DFT results

Within r2SCAN+U, MgCoSnO4 in Imma is found to have a 3d orbital population per Co atom (occupied states) of 7.2, a normalized first moment of the occupied Co 3d projected density of states about the VBM of -2.44 eV, a 5s orbital population per Sn atom (occupied states) of 0.6, a normalized first moment of the occupied Sn 5s projected density of states about the VBM of -7.22 eV, a 5p orbital population per Sn atom (occupied states) of 0.9 and a normalized first moment of the occupied Sn 5p projected density of states about the VBM of -4.91 eV.
Within r²SCAN, Ra2AgO3 in Immm is found to have a mean Ag Bader volume of 18.4 Å3, a mean Ra Bader volume of 27.3 Å3 and a mean O Bader volume of 14.9 Å3.
Within r²SCAN, SrMgGe in P4/nmm is found to have an imaginary part of the interband dielectric function at 3 eV of 14 and an imaginary part of the interband dielectric function at 5 eV of 5.5.
SrRuZnP in P4/nmm was studied in r²SCAN, where its Fermi-level DOS projected onto Sr 4d orbitals (per eV per Sr atom) equals 0.53, its Fermi-level DOS projected onto Ru 4d orbitals (per eV per Ru atom) equals 0.54, its Fermi-level DOS projected onto Zn 3d orbitals (per eV per Zn atom) equals 0.005 and its Fermi-level DOS projected onto P 3p orbitals (per eV per P atom) equals 0.17.
CaCuAu4Ga2 in R-3m was studied in r²SCAN, where its mean Ca Bader volume equals 14.0 Å3, its mean Cu Bader volume equals 10.8 Å3, its mean Au Bader volume equals 23.4 Å3 and its mean Ga Bader volume equals 15.0 Å3.
Within r²SCAN, Cu2CoGa in P4/mmm is found to have a mean Bader effective charge Q_B of Cu of -0.13 e, a mean Bader effective charge Q_B of Co of 0.05 e and a mean Bader effective charge Q_B of Ga of 0.21 e.
Within r²SCAN, Ni2IrZn in Cm is found to have a Fermi-level DOS projected onto Ni 3d orbitals (per eV per Ni atom) of 0.78, a Fermi-level DOS projected onto Ir 5d orbitals (per eV per Ir atom) of 1.14 and a Fermi-level DOS projected onto Zn 3d orbitals (per eV per Zn atom) of 0.013.
Within r²SCAN, La12Rh6Sn in Im-3 is found to have an interstitial electron count per f.u. of 0.47.
Within r²SCAN, CuSiF6 in P-1 is found to have a C24 of -10.1 GPa, a C25 of 7.7 GPa, a C26 of -4.9 GPa, a C34 of 21.9 GPa, a C35 of -7.8 GPa and a C36 of -2.3 GPa.
Ti2MnPtSb2 in R3m was studied in r²SCAN, where its imaginary part of the interband dielectric function at 0.5 eV equals 6.6, its imaginary part of the interband dielectric function at 0.75 eV equals 7.2, its imaginary part of the interband dielectric function at 1 eV equals 9.9, its imaginary part of the interband dielectric function at 1.25 eV equals 11, its imaginary part of the interband dielectric function at 1.5 eV equals 9.9 and its imaginary part of the interband dielectric function at 2 eV equals 15.
Within r2SCAN+rVV10, CdI2-type HfS2 is found to have a hole effective mass m_h* in the (001) plane of 2.6 m0 and a c-axis hole mass m_h,c of 0.33 m0.
Within r²SCAN, Mg4In4Ga in I4/mmm is found to have a bare conduction-electron plasma energy E_p of 7.50 eV, a minimum unscreened plasma energy over polarizations of 7.38 eV, a position of the lowest plasmon resonance of 11.64 eV, a −Re(ε)/Im(ε) at a wavelength of 633 nm of 2.2, a percentage of solar radiation absorbed by an opaque slab of 12 % and a visible light transmittance of a 10 nm film of 15 %.
příbramite (CuSbSe2) in Pnma was studied in r2SCAN+rVV10, where its in-plane conduction-band effective mass equals 0.44 m0, its density-of-states mass of conduction electrons equals 1.4 m0, its effective density of states at the conduction band edge at 300 K equals 4.1e+19 per cm³, its gap to the next-higher conduction band equals 0.00 eV, its effective mass (holes) equals 1.7 m0 and its intralayer hole effective mass equals 1.5 m0.
Na5Cr(PO4)2F2 in P-3 was studied in r2SCAN+U, where its mean Na Bader volume equals 8.4 Å3, its mean Cr Bader volume equals 7.6 Å3, its mean P Bader volume equals 2.9 Å3, its mean O Bader volume equals 16.3 Å3 and its mean F Bader volume equals 13.9 Å3.
C13H13ClN2O2 in P21 was studied in r2SCAN+rVV10 shifted to the HSE06 gap, where its refractive index along a* (λ = 589 nm) equals 1.64, its n_b(589 nm) equals 1.87 and its RI at 589 nm (along c) equals 1.96.
Within r2SCAN+rVV10, LaPaSe4 in P4/mmm is found to have a calculated min. direct gap of 0.38 eV and a calculated band-gap energy (incl. SOC) of 0.12 eV.
Ba5SrTe6 in C2/m was studied in r2SCAN+rVV10, where its K/μ equals 1.72, its P-wave velocity V_P equals 3.40 km s⁻¹, its shear-wave speed c_s equals 1.95 km s⁻¹, its Debye-averaged speed of sound equals 2.16 km s⁻¹, its Debye temperature equals 185 K and its minimal lattice thermal conductivity (k_min) equals 0.34 W/(m·K).
UO2(O2)·4H2O in C2/c was studied in r2SCAN+rVV10, where its electron effective mass m_e* along the c direction equals 5.1 m0.
V2Pd8Ag in C2/m was studied in r²SCAN, where its heat of formation equals -0.20 eV per atom.
Within r²SCAN, YAc(CN2)3 in R3 is found to have a heat of formation of -0.87 eV per atom.
RbPt2Se3 in R-3m was studied in r²SCAN, where its r2SCAN band gap before spin-orbit correction equals 1.15 eV.
Bi2CuPtO6 in P21/c was studied in HSE, where its calculated min. direct gap equals 2.01 eV and its calculated band-gap energy (incl. SOC) equals 1.95 eV.
Ti2MnAl3 in P63/mmc was studied in r²SCAN (remark: metallic, and in good metals electrons carry most of the heat), where its K/μ equals 1.19, its P-wave velocity V_P equals 7.68 km s⁻¹, its shear-wave speed c_s equals 4.83 km s⁻¹, its Debye-averaged speed of sound equals 5.32 km s⁻¹, its Debye temperature equals 633 K and its minimal lattice thermal conductivity (k_min) equals 1.5 W/(m·K).
Within r²SCAN, Ba3Pt2InO9 in P63/mmc is found to have a heat of formation of -1.87 eV per atom.